First-principles data

## Ag7Se3S (Cm, monoclinic)
r2SCAN meta-GGA results
mean Bader charge (Ag): 0.33 e
mean Bader charge (Se): -0.56 e
mean Bader charge (S): -0.64 e

## Ag2BiScS4 (P2/m)
r2SCAN meta-GGA results
elastic constant (C44): 30.7 GPa
elastic constant (C55): 16.8 GPa
elastic constant (C66): 9.9 GPa
elastic constant (C15): 7.6 GPa
elastic constant (C25): 4.2 GPa
elastic constant (C35): -11.9 GPa

## Sr18Co12O35 (P1)
r2SCAN+U shifted to the HSE06 gap results
refractive index at 589 nm (at 30° from c): 2.16
refractive index at 589 nm (at 60° from b): 2.21
refractive index at 589 nm (along a): 2.31

## Sc4Ga5Si2 (P2/m, monoclinic)
r2SCAN meta-GGA results
electrons per atom (filled shells, Si 3p): 3.0
band centre from the Fermi level (filled shells, Si 3p): -3.82 eV

## Ni6RhZn (Fmmm, orthorhombic)
r2SCAN meta-GGA results
energy of formation: -0.1 eV per atom

## CaPd2Sb (R-3m, rhombohedral)
r2SCAN meta-GGA results
permittivity at 633 nm (ε1): -5.9
permittivity at 633 nm (ε2): 8.9

## RbNa2CuO2 (I4mm, tetragonal)
r2SCAN meta-GGA results
energy above hull: 0.0 meV/atom
cohesive energy: 3.30 eV/atom
density: 3.65 g/cm³

## La12Ni6O25 (C222)
r2SCAN+U results
states at the Fermi level: 0.058 per eV per atom

## spinel Y2MgS4 (Fd-3m, cubic)
r2SCAN meta-GGA results
highest NQR line (S): 2.65 MHz

## TbAg(C2O4)(SO4)·H2O (C2/m, monoclinic)
r2SCAN+rVV10 results
mean Bader basin volume (Ag): 19.6 Å³
mean Bader basin volume (Tb): 13.3 Å³
mean Bader basin volume (H): 1.7 Å³
mean Bader basin volume (C): 4.6 Å³
mean Bader basin volume (S): 3.5 Å³
mean Bader basin volume (O): 15.3 Å³

## Ag2CdCl6 (P21/c, monoclinic)
r2SCAN+rVV10 results
energy of formation: -0.8 eV per atom

## Nb2SbO6 (C2/c)
r2SCAN meta-GGA results
mean Bader charge (Nb): 2.71 e
mean Bader charge (Sb): 2.00 e
mean Bader charge (O): -1.24 e